Simulation summary

K2AlH5 (P4/mmm, no. 123), neutral vacancy on the hydrogen sublattice (V(H)) (2-fold site), 32-atom supercell, elemental reference states by PET-OMat-S (machine-learned potential) => formation energy 1.26 eV
Ti9VSi6 (P312, no. 149), neutral oxygen interstitial (O(i)), 32-atom supercell, elemental reference states by PBEsol => formation energy -5.74 eV
CsAgPSe3 (P2_1/c, no. 14), neutral vacancy on the selenium sublattice (V(Se)) (site 3 of 3), 24-atom supercell, elemental reference states by LAK (remark: doubtful: it includes the strain energy of another functional's geometry) => formation energy 0.81 eV
ordered CaGa2.5Al1.5 (P-4m2, no. 115), neutral vacancy on the calcium sublattice (V(Ca)), 30-atom supercell, elemental reference states by r²SCAN => formation energy 2.37 eV
Pt4S2Se5Te (P3m1, no. 156), neutral vacancy on the selenium sublattice (V(Se)) (site 2 of 5), 36-atom supercell, elemental reference states by HSE06+D3(BJ) (remark: doubtful: it includes the strain energy of another functional's geometry) => formation energy 2.59 eV
Mg2CdZnTe4 (Amm2), neutral Cd-on-Zn antisite, 48-atom cell, from the pure elements by r2SCAN+SOC (remark: doubtful: it includes the strain energy of another functional's geometry) => formation energy -0.16 eV
In3PAsSb (Pm), neutral As vacancy (site 2 of 2), 24-atom cell, from the pure elements by LDA (remark: doubtful: it includes the strain energy of another functional's geometry) => formation energy 2.37 eV
FrOsF6 (R-3, no. 148), neutral native fluorine interstitial (F(i)), 24-atom supercell, elemental reference states by HSE06 (remark: doubtful: it includes the strain energy of another functional's geometry) => formation energy 1.26 eV
In5Ga3P6Sb2 (Fmm2), neutral In vacancy (next to 4 P), 32-atom cell, from the pure elements by PBEsol (remark: doubtful) => formation energy 3.57 eV
NpAl2 (Fd-3m, no. 227), neutral neptunium-on-aluminum antisite (Np(Al)), Np-rich case, periodic cell with 24 atoms by MACE-MPA-0 (machine-learned potential) => formation energy 1.39 eV
Y4Cu2ZnGa (R-3m, no. 166), neutral gallium-on-yttrium antisite (Ga(Y)) (next to 4 Cu, 1 Ga and 3 Zn), 32-atom supercell, elemental reference states by PET-OMat-S (machine-learned potential) => formation energy 0.54 eV
CePdSb2 (P4/nmm), neutral Sb vacancy (4-fold site), 32-atom cell, from the pure elements by HSE06 (remark: doubtful: it includes the strain energy of another functional's geometry) => formation energy 2.53 eV
Ge2C (P2_1, no. 4), neutral vacancy on the germanium sublattice (V(Ge)) (next to 4 Ge), Ge-rich case, periodic cell with 24 atoms by r²SCAN => formation energy 0.81 eV
ordered Sc0.5In0.5N (P1, no. 1), neutral native scandium interstitial (Sc(i)), 24-atom supercell, elemental reference states by r²SCAN => formation energy 2.13 eV
CaCuSn (P31m, no. 157), neutral vacancy on the calcium sublattice (V(Ca)), 27-atom supercell, elemental reference states by HSE06 (remark: doubtful: it includes the strain energy of another functional's geometry) => formation energy 2.29 eV
PtAu2Zn (P4/mmm, no. 123), neutral vacancy on the zinc sublattice (V(Zn)), 32-atom supercell, elemental reference states by PBEsol => formation energy 1.59 eV
SrCa3Zn (Cm, no. 8), neutral zinc-on-strontium antisite (Zn(Sr)) (12-fold site), 30-atom supercell, elemental reference states by r²SCAN => formation energy 0.67 eV
V6MoFe (P4/mmm, no. 123), neutral iron-on-vanadium antisite (Fe(V)) (site 2 of 3), 32-atom supercell, elemental reference states by MACE-MPA-0 (machine-learned potential) => formation energy -0.16 eV
ScAl2 (Cmmm, no. 65), neutral native aluminum interstitial (Al(i)), Al-rich case, periodic cell with 72 atoms by HSE06 (remark: doubtful: it includes the strain energy of another functional's geometry) => formation energy 2.85 eV
Mg7Zn (P-6m2), neutral Zn vacancy, 48-atom cell, Zn-rich by SCAN+rVV10 (remark: doubtful: it includes the strain energy of another functional's geometry) => formation energy 1.12 eV
YSc3Ni4 (R-3m), neutral Y vacancy, 32-atom cell, from the pure elements by HSE06 (remark: doubtful: it includes the strain energy of another functional's geometry) => formation energy 2.99 eV
strontium hafnate (R-3c, no. 167), neutral strontium-on-hafnium antisite (Sr(Hf)), 40-atom supercell, elemental reference states by TM (remark: doubtful: it includes the strain energy of another functional's geometry) => formation energy 9.21 eV
CdZn7O8 (P3m1), neutral Zn vacancy (site 6 of 7), 64-atom cell, from the pure elements by r2SCAN+D4 => formation energy 6.09 eV
Cd3Zn5S5Se3 (Cm, no. 8), neutral cadmium-on-zinc antisite (Cd(Zn)) (site 3 of 5), 32-atom supercell, elemental reference states by PBEsol => formation energy 0.34 eV